Computed values

1. MgMnSi4O10 (space group P4/ncc): r2SCAN+U average net Bader charge per Mg atom 1.78 e, average net Bader charge per Mn atom 1.57 e, average net Bader charge per Si atom 3.35 e, average net Bader charge per O atom -1.68 e
2. rhombohedral ordered Ba0.25Sr0.5Ca0.25In (space group No. 166): DFT (r2SCAN) average net Bader charge per Ba atom 1.06 e, average net Bader charge per Sr atom 1.28 e, average net Bader charge per Ca atom 1.33 e, average net Bader charge per In atom -1.24 e
3. monoclinic Rb2Cu2GeCl6 (space group No. 12): r2SCAN+rVV10 average net Bader charge per Rb atom 0.88 e, average net Bader charge per Cu atom 0.59 e, average net Bader charge per Ge atom 1.17 e, average net Bader charge per Cl atom -0.69 e
4. Sc4HfRh5 (space group P4/mmm): DFT (r2SCAN) average net Bader charge per Sc atom 1.58 e, average net Bader charge per Hf atom 1.67 e, average net Bader charge per Rh atom -1.60 e